First-principles data

Q: What does r²SCAN+rVV10 give for monoclinic K<sub>2</sub>Nb<sub>3</sub>Cl<sub>9</sub> (space group C2/m, monoclinic)?
A: The volumetric mass density is 3.23 g/cm^3.

Task: estimate the r²SCAN+U result for monoclinic Y<sub>2</sub>AlVO<sub>6</sub> (space group P2<sub>1</sub>/c, monoclinic).
Answer: volumetric mass density 5.44 g/cm^3

Q: What does r2SCAN meta-GGA give for monoclinic CeCrOS<sub>2</sub> (space group C2/m, monoclinic)?
A: The volumetric mass density is 5.32 g/cm^3.

Q: What does r2SCAN meta-GGA give for orthorhombic CoPd (space group Cmcm, orthorhombic)?
A: The volumetric mass density is 10.5 g/cm^3.

Task: estimate the r2SCAN meta-GGA result for orthorhombic YCoRh (space group Imma, orthorhombic).
Answer: volumetric mass density 8.26 g/cm^3

Task: estimate the r²SCAN+U result for Fe2O(BO3) (space group Pmc21).
Answer: volumetric mass density 4.49 g/cm^3

Task: estimate the r2SCAN meta-GGA result for monoclinic AgZrSi<sub>2</sub>O<sub>7</sub> (space group C2, monoclinic).
Answer: volumetric mass density 4.49 g/cm^3

Task: estimate the r2SCAN meta-GGA result for monoclinic ZnPdF<sub>5</sub> (space group C2/c, monoclinic).
Answer: volumetric mass density 4.61 g/cm^3

Q: What does r2SCAN meta-GGA give for orthorhombic ordered YIn<sub>0.5</sub>Ga<sub>1.5</sub> (space group Fmmm, orthorhombic)?
A: The volumetric mass density is 6.23 g/cm^3.

Task: estimate the r2SCAN meta-GGA result for monoclinic SrAgRu<sub>2</sub>O<sub>8</sub> (space group C2/m, monoclinic) (remark: elastically unstable).
Answer: volumetric mass density 4.42 g/cm^3

Task: estimate the r²SCAN+U result for orthorhombic EuCrGeO<sub>5</sub> (space group Pbam, orthorhombic).
Answer: volumetric mass density 6.50 g/cm^3

Q: What does r2SCAN meta-GGA give for tetragonal Ba<sub>2</sub>AgZn<sub>3</sub>In<sub>4</sub> (space group P-4m2, tetragonal)?
A: The volumetric mass density is 6.65 g/cm^3.

Task: estimate the r2SCAN meta-GGA result for GdCo2Ge2 (space group I4/mmm).
Answer: volumetric mass density 8.88 g/cm^3

Task: estimate the r2SCAN meta-GGA result for Zr9Pt11 (space group I4/m) (remark: elastically unstable).
Answer: volumetric mass density 13.3 g/cm^3

Task: estimate the r2SCAN meta-GGA result for tetragonal K<sub>3</sub>NpO<sub>2</sub>F<sub>5</sub> (space group I4<sub>1</sub>/amd, tetragonal).
Answer: volumetric mass density 4.21 g/cm^3

Q: What does r2SCAN meta-GGA give for orthorhombic FeCo<sub>2</sub>Ge<sub>2</sub> (space group Pmma, orthorhombic)?
A: The volumetric mass density is 8.37 g/cm^3.